DFT results

When tetragonal GaO2Rb (I-42d, tetragonal) is calculated with HSE06, the E_form is -1.90 eV per atom.

When rhombohedral ordered In0.8Al0.2As0.8Sb0.2 (R3m, rhombohedral) is calculated with HSE06, the E_form is -0.36 eV per atom.

When orthorhombic MoV (Imma, orthorhombic) is calculated with rev-vdW-DF2 (remark: doubtful: it includes the strain energy of another functional's geometry), the E_form is -0.13 eV per atom.

We ran HSE06 on trigonal BiLi3O9Ta2 (P-3m1, trigonal) and found that its E_form is -2.07 eV per atom.

When tetragonal ordered Ba0.5Ca0.5Mg3La2 (I4/mmm, tetragonal) is calculated with revTPSS (remark: doubtful: it includes the strain energy of another functional's geometry), the E_form is -0.08 eV per atom.

When BaSrZnAsSb (Pm) is calculated with rev-vdW-DF2, the E_form is -0.90 eV per atom.

When monoclinic ordered Hf2Zr0.5Ti0.5N2 (P2/m, monoclinic) is calculated with rev-vdW-DF2 (remark: doubtful: it includes the strain energy of another functional's geometry), the E_form is -1.59 eV per atom.

We ran GAM on cubic CoCrTa2 (Fm-3m, cubic) and found that its E_form is 0.00 eV per atom.

When trigonal Ag2Br6Hf (P-31m, trigonal) is calculated with r2SCAN+D3(BJ), the E_form is -1.25 eV per atom.

When trigonal S3Se3V2Zr (P3m1, trigonal) is calculated with LDA (remark: doubtful: it includes the strain energy of another functional's geometry), the E_form is -1.02 eV per atom.

We ran MACE-MPA-0 (machine-learned potential) on tetragonal AlS2Sn (I4/mcm, tetragonal) and found that its E_form is -0.74 eV per atom.

When monoclinic ordered Ba0.5Sr0.5Cu2O3 (C2/m, monoclinic) is calculated with LDA, the E_form is -1.58 eV per atom.

We ran optB88-vdW on hexagonal As2LuTa (P63/mmc, hexagonal) and found that its E_form is -0.81 eV per atom.

When TiVGe (P-62m) is calculated with LDA (remark: doubtful: it includes the strain energy of another functional's geometry), the E_form is -0.50 eV per atom.

We ran PET-OMat-S (machine-learned potential) on tetragonal BiNbTi2 (P4/mmm, tetragonal) and found that its E_form is -0.12 eV per atom.

When hexagonal BaO3Pd (P63mc, hexagonal) is calculated with MACE-MPA-0 (machine-learned potential), the E_form is -1.57 eV per atom.